Simulation summary

r2SCAN+rVV10 run on rocksalt LaS(111) surface, outermost layer a half-occupied layer of La, subsurface S finished: surface energy σ = 1.59 J/m2
DFT-r2SCAN run on BaNb2V2O11 [R-3m], (01-12) surface, ending in half a plane of O over O finished: surface energy σ = 0.91 J/m2
DFT-r2SCAN run on tetragonal NaS2(110) surface [I-42d], outermost layer S, subsurface 2 S finished: surface energy σ = 0.32 J/m2
r2SCAN+rVV10 run on orthorhombic Rb2AgVS4(001) surface [Fddd], outermost layer Rb, subsurface 2 S finished: surface energy σ = 0.22 J/m2
DFT-r2SCAN run on trigonal CaScIrO6(10-12) surface [P-31c], outermost layer O, subsurface O, O and O finished: surface energy σ = 0.83 J/m2
DFT-r2SCAN run on orthorhombic SrLu2O4(001) surface [Pnma], outermost layer O, subsurface O and Sr finished: surface energy σ = 1.16 J/m2
DFT-r2SCAN run on Cu3Au-type ScPt3(100) surface, outermost layer a half-occupied layer of Pt, subsurface ScPt finished: surface energy σ = 2.31 J/m2
DFT-r2SCAN run on CuMn2O4 [I41/amd], (110) surface, ending in half a plane of Cu over 2 O finished: surface energy σ = 0.56 J/m2
r2SCAN+rVV10 run on Mn3Sb4(N2H4)2(OH)2S8 [P-1], (001) surface, ending in Sb over S, S, Sb and S finished: surface energy σ = 0.51 J/m2
r2SCAN+rVV10 run on monoclinic Ba6TeSe2S3(100) surface [C2/m], outermost layer Ba, subsurface BaSeS finished: surface energy σ = 0.47 J/m2
DFT-r2SCAN run on Zn3V2O8 [Cmce], (110) surface, ending in O over half a plane of O and ZnVO finished: surface energy σ = 0.76 J/m2
DFT-r2SCAN run on orthorhombic Na2Mg2FeH8(010) surface [Pbam], outermost layer H, subsurface NaH finished: surface energy σ = 0.50 J/m2
r2SCAN+rVV10 run on orthorhombic Ba2Ge2Te5(010) surface [Pna21], outermost layer Te, subsurface Ge, Te, Ba, Ba and Te finished: surface energy σ = 0.54 J/m2
DFT-r2SCAN run on C14 Laves phase ErOs2(0001) surface, outermost layer a half-occupied layer of Os, subsurface Er finished: surface energy σ = 2.34 J/m2
DFT-r2SCAN run on orthorhombic TmRuB2(001) surface [Pnma], outermost layer Ru, subsurface Tm finished: surface energy σ = 2.69 J/m2
DFT-r2SCAN run on monoclinic KGdPdO3(001) surface [C2/m], outermost layer K, subsurface O finished: surface energy σ = 0.45 J/m2